Simulation summary

triclinic AgIBr [#2] was studied in LDA, where its volume equals 28.2 Å³ per atom.

hexagonal NaBeAs [#194] was studied in r2SCAN+rVV10 (remark: without LO-TO splitting), where its highest Γ-point phonon frequency equals 586 cm^-1.

Within linear response in PBEsol, MgZn2-type ScTc2 is found to have an EPC constant λ of 1.41.

tetragonal Ba2PtIrN2 [#123] was studied in phonons alone in r2SCAN, at 300 K, where its mean free path of conduction electrons at 300 K with the r2SCAN meta-GGA equals 34.6 nm.

GaAlF6 [Imma] was studied in r2SCAN, where its volume equals 14.9 Å³ per atom.

orthorhombic SrBiS2Br [#62] was studied in DD-r2SCANH with spin-orbit coupling, where its smallest vertical gap relative to the band gap Eg, both from DD-r2SCANH equals 0.00 eV.

LiCaFeAs2 [Cmc21] was studied in r2SCAN, where its volume equals 20.0 Å³ per atom.

tetragonal KCuBeCl4 [#82] was studied in r2SCAN, where its high-frequency dielectric constant ε∞ equals 2.75, its frequency of the lowest-lying optical mode equals 48 cm^-1, its highest zone-centre phonon wavenumber with the longitudinal-optical (LO) correction equals 568 cm^-1 and its frequency of Cu vibrating in phase with its periodic images equals 106 cm^-1.